## P4ON6 in Pnnm, C on O's site, in equilibrium with the phases into which the crystal would decompose
r2SCAN with HSE06 band edges results
E_form (EF at midgap): 3.47 eV